F6 Hf1 Hg3 Se2 in P3̄m1
functional: r2SCAN+D4
crystallographic density Dx: 7.03 g/cm³
formation energy with respect to competing phases: 103 meV atom⁻¹

H4 Lu4 N1 in P3m1
functional: r2SCAN+rVV10
formation energy per atom: -0.97 eV/atom

Ca1 O3 Zn2 in R3m
functional: HSE
calculated E_gap: 3.10 eV

Ge2 Li3 Mg1 Pd2 in I4̄2d
functional: r²SCAN
width of the transparency window above the lowest plasmon: 0.00 eV
width of the spectral range with hyperbolic behavior: 0.00 eV
CIELAB chroma: 72
L* colour parameter: 85
a* (redness/greenness): 3
CIELAB b*: 72

Bi2 Br4 Hg1 Se2 in C2/m
functional: HSE
calculated E_gap: 2.28 eV

Se1 Te1 in P3₂21, gap: HSE06, wavelength: 589, thickness: 500
functional: r2SCAN+D4 with independent particles and HSE06's gap, where absorption reaches 1 per μm
remark: by direct transitions alone, 0.10 eV above the indirect gap
E(α = 1 μm⁻¹): 1.24 eV

Hg1 Sr2 in I4/mmm
functional: r²SCAN
formation energy per atom: -0.41 eV/atom

CoPdP in P4/nmm
functional: phonons alone in PBEsol, at 300 K
electron mean free path at 300 K: 17.2 nm

P1 Pt2 Sr1 in P6₂22
functional: r²SCAN
cell volume per atom: 19.9 Å³ per atom

Cl2 F1 Zr1 in Cmcm
functional: r2SCAN+D4
width of the transparency window above the lowest plasmon: 2.69 eV
width of the spectral range with hyperbolic behavior: 2.20 eV
CIELAB chroma: 46
L* colour parameter: 63
a* (redness/greenness): -10
CIELAB b*: 45

C3 Ca2 Li2 O9 in P1
functional: r²SCAN
crystallographic density Dx: 2.53 g/cm³
formation energy with respect to competing phases: 16 meV atom⁻¹
atomization energy per atom: 5.75 eV/atom

In1 Mo1 S2 in P6̄m2
functional: r2SCAN+rVV10
magnetization M: 0.00 μB/atom